ordered MgS₀.₅Te₀.₅ (P3m1, #156); PBEsol; V/N 27.5 Å³/atom